Calculated properties

compound, symmetry, case, theory, result
3R-niobium diselenide, -, "-1.5% uniaxial strain along [11-20], other dimensions held", r²SCAN-L, density of states within about 0.2 eV of the Fermi level 0.949 states/eV per atom; mean Fermi velocity 2.249 10⁵ m/s
HgSnAsSb, I212121, on the lattice of CdSnAsSb, vdW-DF-cx, density of states within about 0.2 eV of the Fermi level 0.062 states/eV per atom
Ba3Sc4O9, R-3, -, MACE-MPA-0+D3(BJ) (machine-learned potential), shear modulus (Hill average) 66.28 GPa; Young's modulus (Hill average) 169.1 GPa; Poisson's ratio (Hill average) 0.275; longitudinal speed of sound in a polycrystal 6.378 km/s; transverse speed of sound in a polycrystal 3.551 km/s; elastic Debye temperature 482.5 K
Mg3Hg3Se4Te2, "P3m1, No. 156", -, PET-OMat-S (machine-learned potential), formation energy -0.65 eV/atom